First-principles data

TiSb2 (101) (space group I4/mcm), 11.0 Å thick | DFT-PBE | work function 4.23 eV
CaAg (001) (space group Cmcm), 9.4 Å thick | DFT-PBE | work function 3.15 eV